When a C–Ge defect pair (CO–GeAl) in alpha-Al2O3 (R-3c) (charge 0, spin 1/2, about C1 symmetry, nucleus: O with 1 Ge at 1.89 Å and 3 Al at 1.89 to 1.97 Å, 2.92 Å from the atom with the most spin) is calculated with r2SCAN on HSE06 geometries, the quadrupole coupling eQVzz/h of ¹⁷O is -3.46 MHz and the net spin on the atom (in its Voronoi cell) is 0.017 electrons.
We ran DFT (PBEsol) on perovskite CaTiO3 with 1 La for Ca and 1 Sc for Ti in 8 formula units (one quasi-random cell, stress-free, space group P1, pseudocubic axes a ≤ b ≤ c, single domain at 0 K and fixed strain) (remark: the same calculation in r2SCAN+rVV10 missed its lab check; the perovskite cell's tilts and polarity may come from its cation order; functionals disagree on how polar it is; seems to include a switch that may be irreversible; the cell is polar, so this may be a frozen ferroelectric's response; r2SCAN+rVV10 overestimates undoped CaTiO3's permittivity) and found that its permittivity between fields of ±1 MV/cm (along a) is 157, its polarization induced by 1 MV/cm (along a, in the stiffer sense) is 11.94 μC/cm², its energy density stored at 1 MV/cm (along a, in the stiffer sense) is 5.14 J/cm³, its polarization induced by 1 MV/cm (along a, in the softer sense) is 15.71 μC/cm² and its energy density stored at 1 MV/cm (along a, in the softer sense) is 4.58 J/cm³.